## orthorhombic Fe6SiB2 in Immm, no. 71, (111) surface
DFT-r2SCAN results
work function Φ: 4.86 eV

## orthorhombic CaSn2O3 in Pnma, no. 62
Boltzmann equation in r²SCAN+rVV10 results
coherence fraction κ_C/(κ_P + κ_C) at room temperature from r2SCAN BTE calculations: 3.19 %
max-to-min anisotropy ratio of the phonon thermal conductivity at room temperature from r²SCAN BTE calculations: 4.17
minimum over directions of the lattice thermal conductivity κ_l at room temperature from r2SCAN Boltzmann transport: 2.44 W/m·K
average phonon linewidth-to-frequency ratio at room temperature from the Boltzmann transport equation with r2SCAN: 2.18 %
mean phonon thermal conductivity κ_ph at room temperature calculated using r2SCAN with van der Waals corrections: 5.97 W/m·K

## La3RuAg in Cmcm
r²SCAN+rVV10 results
mass density: 7.17 g/cm^3
energy relative to competing phases: 24 meV atom⁻¹
E_coh: 4.77 eV atom⁻¹
density of states at the Fermi level: 0.74 per eV per atom

## tetragonal AgIn3Sb2Te2 in P-4m2, no. 115
DFT-r2SCAN results
formation energy per atom: -0.30 eV atom⁻¹

## orthorhombic Sc3Cu3Zn in Cmcm, no. 63
DFT-r2SCAN results
mass density: 5.42 g/cm^3
energy relative to competing phases: 49 meV atom⁻¹
E_coh: 3.85 eV atom⁻¹
density of states at the Fermi level: 0.77 per eV per atom

## Cd4BeS5 in I-4, (210) surface
DFT-r2SCAN results
ionization energy: 6.33 eV

## monoclinic LaMoO4 in P21/c, no. 14, (010) surface
DFT-r2SCAN results
surface energy per unit area: 0.55 J/m²

## tetragonal Sc4TiN5 in I4/mmm, no. 139, double counting: fixed, bands: r2scan, kelvin: 600, wavelength: 633
r²SCAN+DMFT at 600 K with no U on the anions and a fixed double counting, paramagnetic, from the conductivity under 0.5 eV results
effective plasma frequency ω_p from the DMFT optical spectral weight below 0.5 eV: 3.53 eV